formula; case; method; remark; thermochemical threshold energy at 0 K [eV]
gas-phase ion-pair formation e⁻ + SnMe(NMe2) → SnMe⁺ + NMe2⁻ + e⁻; -; CCSD(T)//ωB97X-D3(BJ); not checked against measurements; 9.09
the gas-phase dissociative electron attachment e⁻ + Sb(SH) → Sb⁻ + SH; -; CCSD(T)//ωB97X-D3(BJ); not checked against measurements; 1.25
gas-phase dissociative electron attachment e⁻ + SiHMe → SiH⁻ + CH3; -; B2GP-PLYP-D3(BJ)//ωB97X-D3(BJ); not checked against measurements; 1.89
gas-phase dissociative electron attachment e⁻ + BH(OMe)2 → BH(OMe) + OCH3⁻; -; PBE0-D3(BJ)//ωB97X-D3(BJ); not checked against measurements; 4.20
gas-phase DI channel e⁻ + IrO(OH) → 2e⁻ + Ir(OH)⁺ + O; -; PBE0-D3(BJ)//ωB97X-D3(BJ); not checked against measurements; 14.30
InH(NH2) + H⁻ channel of DEA to gaseous InH2(NH2); -; ωB97M-V//ωB97X-D3(BJ); not checked against measurements; 2.33
gas-phase ion-pair dissociation e⁻ + ZrCl(OH) → Zr(OH)⁺ + Cl⁻ + e⁻; -; CCSD(T)//ωB97X-D3(BJ); "not checked against measurements; a ground state's spin is unsure"; 7.86
WCl5 + H⁻ channel of DEA to gaseous WHCl5; -; B2GP-PLYP-D3(BJ)//ωB97X-D3(BJ); not checked against measurements; 0.82
the gas-phase dissociative ionization e⁻ + SiH(SiH3)2 → SiH3SiH⁺ + SiH3 + 2 e⁻; -; ωB97M-V//ωB97X-D3(BJ); not checked against measurements; 10.70
the gas-phase ion-pair formation e⁻ + CClBr3 → CClBr2⁺ + Br⁻ + e⁻; -; r²SCAN-D4//ωB97X-D3(BJ); not checked against measurements; 6.63
gas-phase dissociative ionization e⁻ + GeMe(OMe) → Ge(OMe)⁺ + CH3 + 2 e⁻; -; B2GP-PLYP-D3(BJ)//ωB97X-D3(BJ); not checked against measurements; 9.15
the gas-phase ion-pair formation e⁻ + WSCl3 → WSCl2⁺ + Cl⁻ + e⁻; -; B2GP-PLYP-D3(BJ)//ωB97X-D3(BJ); not checked against measurements; 8.62
dissociative electron ionisation of an isolated RuOI2 molecule giving neutral RuI2, O⁺ and 2 outgoing electrons; -; CCSD(T)//ωB97X-D3(BJ); "not checked against measurements; a large triples correction; a ground state's spin is unsure"; 18.15
electron-induced dipolar dissociation of gaseous MoO(NH2) into MoO⁺ and NH2⁻; -; B2GP-PLYP-D3(BJ)//ωB97X-D3(BJ); "not checked against measurements; a ground state's spin is unsure"; 10.81
gas-phase ion-pair formation e⁻ + AsH2(OtBu) → AsH2⁻ + OtBu⁺ (rearranged) + e⁻; -; B2GP-PLYP-D3(BJ)//ωB97X-D3(BJ); not checked against measurements; 7.54
gas-phase dissociative ionization e⁻ + In(CH2tBu)Cl2 → In(CH2tBu)Cl⁺ + Cl + 2 e⁻; -; PBE0-D3(BJ)//ωB97X-D3(BJ); not checked against measurements; 10.41
the gas-phase dissociative ionization e⁻ + SnH2(NMe3) → SnH2 + NMe3⁺ + 2 e⁻; -; r²SCAN-D4//ωB97X-D3(BJ); not checked against measurements; 8.55
gas-phase ion-pair formation e⁻ + SnMe(OH)3 → Sn(OH)3⁻ + CH3⁺ + e⁻; -; ωB97M-V//ωB97X-D3(BJ); not checked against measurements; 9.67
gas-phase dissociative electron attachment e⁻ + ZnMe(dmae) → Zn(dmae)⁻ (rearranged) + CH3; dmae: 2-dimethylaminoethoxo; r²SCAN-D4//ωB97X-D3(BJ); not checked against measurements; 1.81
electron-impact fragmentation of SiH2(C2H4) gas into the anion SiH2⁻ and the cation C2H4⁺; -; B2GP-PLYP-D3(BJ)//ωB97X-D3(BJ); not checked against measurements; 11.17
Mo(CO)3⁻ formation through loss of neutral PF3 in DEA to gaseous Mo(CO)3(PF3); -; ωB97M-V//ωB97X-D3(BJ); not checked against measurements; 0.33
Hf(NCO)⁻ formation through loss of neutral NCO in DEA to gaseous Hf(NCO)2; -; r²SCAN-D4//ωB97X-D3(BJ); not checked against measurements; 4.71
gas-phase dissociative ionization e⁻ + TiCp(NH2) → TiCp⁺ + NH2 + 2 e⁻; -; r²SCAN-D4//ωB97X-D3(BJ); not checked against measurements; 9.70
gas-phase ion-pair formation e⁻ + MoCl(PMe3) → MoCl⁻ + PMe3⁺ + e⁻; -; CCSD(T)//ωB97X-D3(BJ); "not checked against measurements; a ground state's spin is unsure"; 8.34